Calculated properties

amorphous indium gallium oxide with an atomic In:Ga ratio of 3:1, 54 In atoms, defect-free quenched configuration #7
functional: r2SCAN with semicore states
remark: such values missed their lab check, which had only other elements; a learned potential made the glass
mean absolute ¹¹⁵In quadrupolar coupling constant C_Q over all sites: 233 MHz
mean absolute ¹¹⁵In C_Q of the 3 InO4 sites: 296 MHz
mean absolute ¹¹⁵In C_Q of the 16 InO5 sites: 235 MHz
mean absolute ¹¹⁵In C_Q of the 32 InO6 sites: 231 MHz
mean absolute ¹¹⁵In C_Q of the 3 InO7 sites: 194 MHz

amorphous indium gallium oxide with an atomic In:Ga ratio of 1:1, no defects
functional: HSE06 on r2SCAN geometries
remark: such values missed their lab check, which had only other elements; a learned potential made the glass
average magnitude of the ¹¹⁵In quadrupole coupling constant C_Q (mean of 8 melt-quenched structures): 226 MHz
average magnitude of the ¹¹⁵In quadrupole coupling constant C_Q, lowest of 8 melt-quenched structures: 203 MHz
mean absolute ¹¹⁵In quadrupolar coupling constant C_Q (maximum of 8 quenched samples): 240 MHz
1σ scatter of the mean quadrupole coupling constant magnitude C_Q of ¹¹⁵In over 8 quenched samples: 10 MHz

amorphous In-Ga-Zn-O (In:Ga:Zn = 2:3:1), 24 In atoms, defect-free quenched configuration #4
functional: LAK on r2SCAN geometries
remark: such values missed their lab check, which had only other elements; a learned potential made the glass
mean absolute ¹¹⁵In quadrupolar coupling constant C_Q over all sites: 217 MHz
mean absolute ¹¹⁵In C_Q of the 17 InO5 sites: 220 MHz
mean absolute ¹¹⁵In C_Q of the 6 InO6 sites: 193 MHz

amorphous In-Ga oxide (In:Ga = 1:2), 24 In atoms, defect-free, quenched sample 5
functional: LAK on r2SCAN geometries
remark: such values missed their lab check, which had only other elements; a learned potential made the glass
mean absolute ¹¹⁵In quadrupolar coupling constant C_Q over all sites: 220 MHz
mean absolute ¹¹⁵In C_Q of the 15 InO5 sites: 219 MHz
mean absolute ¹¹⁵In C_Q of the 9 InO6 sites: 223 MHz